r2SCAN+rVV10 predicts that rhombohedral TlCaSeCl (space group R3m) has a calculated least direct gap of 3.12 eV and a calculated band gap with spin-orbit coupling of 2.54 eV.